{"formula": "intermetallic CaAg4Au", "sg": "#216", "xc": "r²SCAN", "unscreened Drude plasma energy [eV]": 5.48, "lowest-energy plasmon [eV]": 9.09, "plasmonic quality factor −ε1/ε2 at 633 nm": 1.3, "solar absorptivity of the opaque material [%]": 29, "luminous transmittance T_lum for a 10 nm thin film [%]": 40, "absorptive part ε2 of the interband dielectric function averaged from 800 to 2500 nm": 35}
{"formula": "rubidium lutetium oxide RbLuO2", "sg": "#166", "xc": "r²SCAN", "VB1–VB2 splitting [eV]": 0.00}